According to rev-vdW-DF2, surface-bound MoH on (001)-oriented, Mo/N-terminated beta-phase Mo2N has a q_Bader(ads) of -0.24 e, a ΔWF on adsorption, 1.08 nm² per adsorbate of -0.18 eV and a highest unscaled harmonic adsorbate frequency ω_max of 1467 cm^-1.
According to PW6B95-D3(BJ)//ωB97X-D3(BJ), SiH2Cl2 + HN(CH3)2 → SiH2ClN(CH3)2 + HCl (gas-phase protonolysis) (remark: the same calculation in ωB97M-V missed its lab check on activation energies; the saddle lies below the separated products) has a H(TS) − H(separated reactants) at 298 K on the singlet (S = 0) surface of 8.9 kJ mol⁻¹.
At the HISS level, interstitial O near the interfaces of the HfO2/SiO2 stack on Si(001) (1.1 Å into the amorphous SiO2 from interface 1, the upper (001) face of Si against SiO2, bonded to 2 Si at charge 0, bonded to 2 Si at charge -2, Fermi level at the VBM of Si, against O2 molecules) (remark: one site in one model; the defect moves or rebonds away from this site; not converged with the cell's size; its depth differs with its charge; not checked against measurements) shows a defect formation energy in charge state -2 of -1.58 eV.
According to r2SCAN, the C–N complex (C(i)–N(i)) in silicon (charge -1, Cs symmetry, atom: the defect's C, with 3 Si as neighbours) has an Einstein frequency along the stiffest axis (all other atoms fixed) of 1070 cm^-1, a middle principal Einstein frequency of the atom with the rest of the lattice held fixed of 694 cm^-1 and an Einstein-oscillator wavenumber ν̃_E for one atom vibrating along its axis of smallest force constant in an otherwise rigid lattice of 245 cm^-1.
According to ωB97M-V//ωB97X-D3(BJ), gaseous MoO (name: molybdenum monoxide) (remark: the triplet is spin-contaminated, so the true gap may differ much) has a spin-state splitting E_triplet − E_quintet (no ZPE) of 0.26 eV.
According to RPBE on r2SCAN geometries, Bi on W's site in amorphous W2N (mean over sites) (remark: not checked against measurements; a learned potential made the glass) has a substitution energy with bulk Bi and bulk W as reference states of 2.60 eV.
According to r2SCAN+rVV10, one CH4 molecule in organosilicate glass (SiCOH) with 25% of its bridges as Si-CH2-Si (Si32C16O48H32 model) (at one cell's lowest site, centred 2.5 Å from the nearest atom of the undisturbed glass, closest contact H to H 2.32 Å) (remark: not checked against measurements; the glass is a bond-switching model) has a binding energy of the dissolved species in the host (free gas as zero, negative if bound) of -0.30 eV and a ZPE correction to the solution energy of 0.05 eV.
At the RPBE//rev-vdW-DF2 level, the reaction Ta(NH)F3* → Ta(NH)F2* + F* on N-terminated ε-TaN(10-11) (remark: this method puts whole depositions too far uphill) shows a reaction energy with each species adsorbed separately of -0.45 eV.